triclinic Ga$_{19}$Pb$_2$N$_9$P$_{12}$ in P1, no. 1, pair in the close arrangement | PET-OMat-S (machine-learned potential) (remark: doubtful: the cells may differ in a second way, such as a distortion that only some of them made, so their differences needn't come from the stated change) | defect pairing energy (negative when pairing is favourable) -2.106 eV
trigonal CsRbHgF₆ in P3m1, #156 | r²SCAN+SOC (remark: doubtful: the average over energy may be far from the value at the Fermi level itself, and can even change the other way) | mean density of states in a window of roughly ±0.4 eV centred on E$_F$ 0.603 states/eV per atom
orthorhombic Fe$_3$B$_4$ in Immm, no. 71, sulfur-for-boron substitution (9-fold site), sublattice concentration 1/20 | HSE06 | mean density of states in a window of roughly ±0.4 eV centred on E$_F$ 0.226 states/eV per atom | near-E$_F$ spin polarization -40.89 % | total spin moment per cell 46.01 μ_B | maximum local spin moment 3.354 μ_B
SrCuF4 in I4/mcm | LMBJ | maximum local spin moment 0.869 μ_B
orthorhombic TaVMo in Imma, no. 74 | OFR2 (remark: doubtful: it includes the strain energy of another functional's geometry) | formation energy referenced to the Fd-3m phases of TaV$_2$ and TaMo$_2$ -104.7 meV atom⁻¹
hexagonal Sc$_3$AgAl$_3$Ge$_2$ in P-62m, no. 189, (10-10) face, 17.5 Å thick film | PBEsol | E$_{vac}$ − E$_F$ 3.3 eV
monoclinic YScN$_2$ in C2/m, no. 12, (010) face, 14.9 Å thick film | PET-MAD-S 1.6 (machine-learned potential) | specific surface energy 2.4 J/m²
YSI, selenium-for-sulfur substitution in a sheet, sublattice concentration 1/12 | HSE06 | calculated largest energy gap near the Fermi level 3.765 eV | calculated energy gap between occupied and unoccupied states 3.765 eV